Simulation summary

We ran HSE06 on Pd2GeO6 (space group Pnnm) and found that its computed band-gap energy is 1.81 eV.